DFT results

formula & space group & theory & result \\
\hline
Mg$_4$Pd$_2$PtAu & R$\bar{3}$m & r2SCAN & elastic constant (C11) 175 GPa; elastic constant (C12) 83.8 GPa; elastic constant (C13) 64.2 GPa; elastic constant (C33) 194 GPa; elastic constant (C44) 25.3 GPa; elastic constant (C14) -28.0 GPa \\
BaCaNi$_3$ & P3m1 & r²SCAN+rVV10 & electrons per atom (filled shells, Ba 5p) 6.0; band centre from the Fermi level (filled shells, Ba 5p) -14.09 eV; electrons per atom (filled shells, Ni 3d) 9.0; band centre from the Fermi level (filled shells, Ni 3d) -1.81 eV \\
Mn$_6$CoRh & P4/mmm & r2SCAN & interband ε2 (3 eV) 17; interband ε2 (5 eV) 7.8 \\
Cs₆RuF₁₂ & R3̄ & HSE06 & calculated gap of one spin 4.91 eV \\
SrFeTa$_2$N$_4$ & Cmcm & r2SCAN & plasma frequency 1.60 eV; rms Fermi velocity 3.05 ×10⁵ m/s; resistivity times mean free path 66.4 ×10⁻¹⁶ Ω m²; lowest plasma frequency 0.85 eV; highest plasma frequency 2.30 eV; resistivity times mean free path along best axis 37.9 ×10⁻¹⁶ Ω m² \\
C$_{19}$H$_{12}$O$_2$S$_2$ & C2/c & r²SCAN+rVV10 & quadrupole coupling size (S) 27.9 MHz; highest NQR line (S) 15.1 MHz \\
Cs$_2$CaSn$_2$S$_4$ & C2/m & r²SCAN+rVV10 & nearest neighbours (Sn–S) 2.51 Å; nearest neighbours (Ca–S) 2.83 Å; nearest neighbours (Cs–S) 3.46 Å \\
K2PbVCl6 & P-1 & r²SCAN+U+rVV10 & electrons per atom (filled shells, K 3p) 6.0; band centre from the valence band top (filled shells, K 3p) -13.49 eV; electrons per atom (filled shells, Pb 6s) 2.0; band centre from the valence band top (filled shells, Pb 6s) -7.34 eV; electrons per atom (filled shells, Pb 6p) 1.3; electrons per atom (filled shells, V 3d) 3.6 \\
CaCuZnGa2 & I-4m2 & r2SCAN & nearest neighbours (Cu–Ga) 2.48 Å; nearest neighbours (Zn–Ga) 2.48 Å; nearest neighbours (Ca–Ga) 3.22 Å \\
LaMg$_5$Pt$_2$ & Immm & r2SCAN & width of hyperbolic range 0.00 eV; mean interband ε2 from 800 to 2500 nm 42 \\
Tl$_2$Ag$_2$HgF$_6$ & C2/m & r2SCAN & hole mass (at 2° from [10−1]) 0.90 m_e; hole mass (along b) 4.2 m_e; hole mass (at 23° from the normal to the ab plane) 6.7 m_e \\
FeBe$_5$ & F$\bar{4}$3m & r2SCAN & field gradient Vzz (Fe) 1.20 ×10²¹ V/m²; field gradient's asymmetry (Fe) 0.00 \\